First-principles data

SrCaNI (space group P63mc, no. 186); GW (G0W0 from HSE06); computed band gap 3.49 eV
CuAl3P2Se2 (space group P-4m2, no. 115); TASK; electron effective mass 0.41 m_e
Ti5Ru (space group Cmmm, no. 65), +3% uniaxial strain along [100]; r2SCAN+SOC; volume 16.5 Å³/atom
AgAlTe2 (silver aluminum ditelluride) (space group P-4m2, no. 115); r2SCAN; hole mass (harmonic mean over directions) 0.292 m_e